DFT results

bare Cu(111), ordered monolayer of the thiol C11H24OS (R-SH → RS* + ½ H2, R = 11-hydroxyundecyl), 5.21 molecules per nm², 2 per cell
functional: rev-vdW-DF2
remark: not checked against measurements; without the metal adatoms that real thiolates bind
monolayer formation energy per molecule from the uncoated substrate and the vapor (negative values favorable): -2.12 eV
grafting energy per unit area from the vapour onto the ungrafted surface (negative = favourable): -11.1 eV/nm²

bare (111)-oriented gold surface, ordered monolayer of the phosphonic acid C6H7O3P (R-PO(OH)2 → RPO3H* + ½ H2, R = phenyl), coverage 3.43 molecules nm⁻², 1 per surface cell
functional: rev-vdW-DF2
remark: not checked against measurements; without the herringbone reconstruction
monolayer formation energy per molecule from the uncoated substrate and the vapor (negative values favorable): -0.65 eV
grafting energy per unit area from the vapour onto the ungrafted surface (negative = favourable): -2.2 eV/nm²
work function of the bare surface: 5.46 eV

bare (110)-oriented tungsten surface, ordered monolayer of the alkyne C20H38 (R-C≡CH → RCC* + ½ H2, R = octadecyl), coverage 4.04 molecules nm⁻², 2 per surface cell
functional: optB88-vdW on rev-vdW-DF2 geometries
remark: not checked against measurements
monolayer formation energy per molecule from the uncoated substrate and the vapor (negative values favorable): -5.45 eV

H:Ge(100)-(2×1) with one Ge–H bond per dimer atom, ordered monolayer of the alkyne C10H18 (Ge-H* + R-C≡CH → Ge-CH=CHR*, R = octyl), coverage 3.13 molecules nm⁻², 1 per surface cell
functional: BEEF-vdW on rev-vdW-DF2 geometries
remark: not checked against measurements
monolayer formation energy per molecule from the uncoated substrate and the vapor (negative values favorable): -2.19 eV

bare (110)-oriented molybdenum surface, ordered monolayer of the thiol C11H24OS (R-SH → RS* + ½ H2, R = 11-hydroxyundecyl), coverage 3.58 molecules nm⁻², 1 per surface cell
functional: BEEF-vdW on rev-vdW-DF2 geometries
remark: not checked against measurements
monolayer formation energy per molecule from the uncoated substrate and the vapor (negative values favorable): -3.05 eV
work function of the bare surface: 4.79 eV

bare Ru(0001), ordered monolayer of the alkyne C20H38 (R-C≡CH → RCC* + ½ H2, R = octadecyl), 4.54 molecules per nm², 2 per cell
functional: optB88-vdW on rev-vdW-DF2 geometries
remark: not checked against measurements
monolayer formation energy per molecule from the uncoated substrate and the vapor (negative values favorable): -4.35 eV

clean Cu₂O(111) surface, ordered monolayer of the thiol C8H18S (R-SH → RS* + H*, R = octyl, H* on a surface anion), coverage 4.84 molecules nm⁻², 3 per surface cell
functional: BEEF-vdW on rev-vdW-DF2 geometries
remark: not checked against measurements; a non-stoichiometric surface may be more stable; the molecules pull a cation off the surface, and may etch it
monolayer formation energy per molecule from the uncoated substrate and the vapor (negative values favorable): -1.90 eV

clean TiN(100) surface, ordered monolayer of the phosphonic acid C12H27O3P (R-PO(OH)2 → RPO3H* + ½ H2, R = dodecyl), coverage 3.2 molecules nm⁻², 2 per surface cell
functional: rev-vdW-DF2
remark: not checked against measurements
monolayer formation energy per molecule from the uncoated substrate and the vapor (negative values favorable): -3.91 eV
grafting energy per unit area from the vapour onto the ungrafted surface (negative = favourable): -12.5 eV/nm²
work function of the bare surface: 3.18 eV

Si(111), with one H on each top Si atom, ordered monolayer of the alkyne C8H6 (Si-H* + R-C≡CH → Si-CH=CHR*, R = phenyl), 3.91 molecules per nm², 2 per cell
functional: BEEF-vdW on rev-vdW-DF2 geometries
remark: not checked against measurements
monolayer formation energy per molecule from the uncoated substrate and the vapor (negative values favorable): -2.26 eV

bare (0001)-oriented cobalt surface, ordered monolayer of the amine C8H19N (R-NH2 → RNH2*, R = octyl), coverage 4.76 molecules nm⁻², 1 per surface cell
functional: BEEF-vdW on rev-vdW-DF2 geometries
remark: not checked against measurements
monolayer formation energy per molecule from the uncoated substrate and the vapor (negative values favorable): -0.86 eV
work function of the bare surface: 5.14 eV

bare wurtzite ZnO(10-10), ordered monolayer of the thiol C4H10S (R-SH → RS* + H*, R = butyl, H* on a surface anion), coverage 3.98 molecules nm⁻², 2 per surface cell
functional: rev-vdW-DF2
remark: not checked against measurements
monolayer formation energy per molecule from the uncoated substrate and the vapor (negative values favorable): -2.10 eV
grafting energy per unit area from the vapour onto the ungrafted surface (negative = favourable): -8.4 eV/nm²

clean GaN(101̄0) surface, ordered monolayer of the thiol C8H18S (R-SH → RS* + H*, R = octyl, H* on a surface anion), coverage 3.04 molecules nm⁻², 1 per surface cell
functional: rev-vdW-DF2
remark: not checked against measurements
monolayer formation energy per molecule from the uncoated substrate and the vapor (negative values favorable): -3.35 eV
grafting energy per unit area from the vapour onto the ungrafted surface (negative = favourable): -10.2 eV/nm²

silanol-terminated alpha-quartz SiO₂(0001) (9.7 OH nm⁻², all geminal), ordered monolayer of the silanetriol C11H26O4Si (O-H* + R-Si(OH)3 → O-Si(OH)2R* + H2O, R = 11-hydroxyundecyl), coverage 4.87 molecules nm⁻², 1 per surface cell
functional: r2SCAN+rVV10 on rev-vdW-DF2 geometries
remark: not checked against measurements; the silanes aren't cross-linked; includes a rearrangement of the surface
monolayer formation energy per molecule from the uncoated substrate and the vapor (negative values favorable): -1.43 eV

adsorbate-free monoclinic ZrO₂(1̄11) surface, ordered monolayer of the phosphonic acid C8H19O3P (R-PO(OH)2 → RPO3H* + H*, R = octyl, H* on a surface anion), coverage 4.51 molecules nm⁻², 2 per surface cell
functional: BEEF-vdW on rev-vdW-DF2 geometries
remark: not checked against measurements; a proton has passed between the heads, so the equation gives their average form
monolayer formation energy per molecule from the uncoated substrate and the vapor (negative values favorable): -2.35 eV

bare monoclinic HfO2(001), ordered monolayer of the carboxylic acid C12H24O2 (R-COOH → RCOO* + H*, R = undecyl, H* on a surface anion), 2.53 molecules per nm², 2 per cell
functional: rev-vdW-DF2
remark: not checked against measurements; includes a rearrangement of the surface
monolayer formation energy per molecule from the uncoated substrate and the vapor (negative values favorable): -3.34 eV
grafting energy per unit area from the vapour onto the ungrafted surface (negative = favourable): -8.4 eV/nm²

adsorbate-free α-Al₂O₃(0001), ordered monolayer of the phosphonic acid C4H11O3P (R-PO(OH)2 → RPO3H* + H*, R = butyl, H* on a surface anion), coverage 2.56 molecules nm⁻², 1 per surface cell
functional: optB88-vdW on rev-vdW-DF2 geometries
remark: not checked against measurements; protons moved, so the layer isn't quite the equation's product; includes a rearrangement of the surface
monolayer formation energy per molecule from the uncoated substrate and the vapor (negative values favorable): -4.84 eV

bare (111)-oriented silver surface, ordered monolayer of the thiol C6H5F9S (R-SH → RS* + ½ H2, R = 1H,1H,2H,2H-perfluorohexyl), coverage 2.78 molecules nm⁻², 1 per surface cell
functional: optB88-vdW on rev-vdW-DF2 geometries
remark: not checked against measurements; without the metal adatoms that real thiolates bind
monolayer formation energy per molecule from the uncoated substrate and the vapor (negative values favorable): -1.41 eV

clean TiO₂ anatase (101), ordered monolayer of the thiol C6H6S (R-SH → RS* + H*, R = phenyl, H* on a surface anion), coverage 3.45 molecules nm⁻², 2 per surface cell
functional: BEEF-vdW on rev-vdW-DF2 geometries
remark: not checked against measurements
monolayer formation energy per molecule from the uncoated substrate and the vapor (negative values favorable): -0.52 eV

bare (111)-oriented platinum surface, ordered monolayer of the thiol C8H18S (R-SH → RS* + ½ H2, R = octyl), coverage 3.75 molecules nm⁻², 1 per surface cell
functional: BEEF-vdW on rev-vdW-DF2 geometries
remark: not checked against measurements
monolayer formation energy per molecule from the uncoated substrate and the vapor (negative values favorable): -1.62 eV
work function of the bare surface: 5.91 eV

(0001) surface of β-Si₃N₄ with OH and NH coverages of 6.0 and 6.0 nm⁻², ordered monolayer of the silanetriol C10H7F17O3Si (O-H* + R-Si(OH)3 → O-Si(OH)2R* + H2O, R = 1H,1H,2H,2H-perfluorodecyl), coverage 2 molecules nm⁻², 1 per surface cell
functional: r2SCAN+rVV10 on rev-vdW-DF2 geometries
remark: not checked against measurements; the silanes aren't cross-linked
monolayer formation energy per molecule from the uncoated substrate and the vapor (negative values favorable): -1.40 eV

adsorbate-free monoclinic WO₃(001) surface, ordered monolayer of the carboxylic acid C7H6O2 (R-COOH → RCOO* + H*, R = phenyl, H* on a surface anion), coverage 1.84 molecules nm⁻², 1 per surface cell
functional: BEEF-vdW on rev-vdW-DF2 geometries
remark: not checked against measurements; protons moved, so the layer isn't quite the equation's product
monolayer formation energy per molecule from the uncoated substrate and the vapor (negative values favorable): -0.93 eV